## Li2LaBiSeS3 in Pm
PBEsol results
formation energy: -1.29 eV/atom

## La2Ag6AlGa3 in P-6m2
vdW-DF-cx results
formation energy: -0.25 eV/atom